First-principles data

Mn2ZrWO8 in Cmmm, (010) surface, 10.5 Å film; GAM (remark: not the ground state); net magnetic moment μ 0.67 μ_B/atom
rhombohedral Sn2Pd3Mg2 (11-20) in R3m, 9.0 Å film; r²SCAN; avg. NN distance r_NN 2.680 Å; extent of the slab's atomic coordinates along the surface normal 7.099 Å; closest atom–atom distance 2.598 Å
cubic CrNb3 (110) in Fm-3m, 11.2 Å film; WC; density of electronic states g(E) within roughly 0.2 eV on either side of the Fermi level 1.235 states/eV per atom
TiW2Mn in F-43m, (110) surface, 4.3 Å film; BLYP; theoretical band gap E_g 0.00 eV